formula & case & theory & result \\
\hline
HfO$_2$ in the monoclinic P21/c phase, V substituting on 6.25% of cation sites and N on 3.12% of anion sites & unstressed, disorder represented by a single Hf$_{30}$V$_2$O$_{62}$N$_2$ quasirandom cell & r²SCAN+rVV10 & mean Bader charge on V atoms 2.17 e; mean Bader charge on Hf atoms 2.72 e; mean Bader charge on O atoms -1.35 e; mean Bader charge on N atoms -1.13 e \\
antipolar Pbca Hf$_{0.5}$Zr$_{0.5}$O$_2$ with cation-site fractions of 12.5% V and 3.12% compensating vacancies & unstressed, disorder represented by a single Zr$_{14}$Hf$_{13}$V$_4$O$_{64}$ quasirandom cell & r²SCAN+rVV10 & mean Bader charge on V atoms 2.32 e; mean Bader charge on Hf atoms 2.73 e; mean Bader charge on Zr atoms 2.68 e; mean Bader charge on O atoms -1.29 e \\
polar orthorhombic (Pca21) Hf0.5Zr0.5O2 with V on 12.5% of the cation sites and N on 6.25% of the anion sites & stress-free, one quasi-random Hf14Zr14V4O60N4 cell & r²SCAN+rVV10 & mean Bader charge on V atoms 2.19 e; mean Bader charge on Hf atoms 2.72 e; mean Bader charge on Zr atoms 2.68 e; mean Bader charge on O atoms -1.33 e; mean Bader charge on N atoms -1.20 e \\
monoclinic (P21/c) HfO2 with V on 12.5% of the cation sites and compensating vacancies on 3.12% of the cation sites & stress-free, one quasi-random Hf27V4O64 cell & r²SCAN+rVV10 & mean Bader charge on V atoms 2.33 e; mean Bader charge on Hf atoms 2.72 e; mean Bader charge on O atoms -1.29 e \\
antipolar HfO$_2$ (orthorhombic, Pbca, No. 61) with site occupancies of 12.5% V (cation) and 6.25% N (anion) & unstressed, disorder represented by a single Hf$_{28}$V$_4$O$_{60}$N$_4$ quasirandom cell & r²SCAN+rVV10 & mean Bader charge on V atoms 2.17 e; mean Bader charge on Hf atoms 2.72 e; mean Bader charge on O atoms -1.34 e; mean Bader charge on N atoms -1.16 e \\